Calculated properties

formula; case; theory; remark; result
fluorinated wurtzite ZnO(10-10), with 11.9 F per nm²; "surface O atom (bonded to 2 Zn, and to B of the adsorbate; 1.8 Å below the adsorbate-free surface's top heavy atom) beside reacted B2H6 (rearranged), coverage 0.75 per nm²"; PBEsol ΔSCF on r²SCAN+rVV10 geometries; "its lab check passed, but had no case like this; the surface is metastable, as it has a lower form; other products may be lower"; "core-level O 1s binding energy (from the vacuum level of the adsorbate-free surface, calibrated to one measured line) 537.65 eV; core-level O 1s binding-energy shift (relative to the substrate's own line) 0.46 eV"
thermal ALD of Ni2Al3 on Al-terminated Ni2Al3(10-11) from Ni(CH2CHCH2)Cp, then Al(N(CH3)2)3, then H2; doses: 10 Pa for 2 s then 100 Pa for 10 s then 100 Pa for 10 s, with 5 s purges; a mean-field microkinetic model on rev-vdW-DF2 (worse than guessing on published processes); "this model missed its lab check; growth from the precursor alone may be false; the model has no sink for the precursor's carbon, so any that stays limits growth; self-limited growth, off the film's composition, with solid C favoured; the cycles swing, perhaps falsely, and their mean is taken"; "net Al growth per cycle (400 °C) 0.20 atoms/nm²; net Ni growth per cycle (400 °C) 0.20 atoms/nm²"
bare C54-TiSi2(001); "F atom (in F4Ta; bonded to Ta; one of 2 alike) of reacted TaF5 (split into F4Ta (on Si and Ti) and F (on Ti)), coverage 0.64 per nm²"; RPBE ΔSCF on r²SCAN+rVV10 geometries; "its lab check passed, but had no case like this; the thin slab distorts; the surface is metastable, as it has a lower form; other products may be lower"; core-level F 1s binding energy (from the Fermi level, calibrated to one measured line) 684.56 eV
interstitial hydrogen near the interfaces of a HfO₂/SiO₂ bilayer dielectric on Si(001); 2.0 Å into the amorphous HfO2 from interface 3, the second interface of SiO2 with HfO2, bonded to 1 O at charge +1, bonded to 2 Hf at charge -1, Fermi level at the VBM of Si, against H2 molecules; r2SCAN; "one site in one model; not checked against measurements"; formation energy (charge +1) 0.28 eV